First-principles data

dissociation of HfCl3Br into HfCl3 and Br in the gas phase
functional: CCSD(T)//ωB97X-D3(BJ)
remark: not checked against measurements
bond dissociation energy at 0 K: 4.50 eV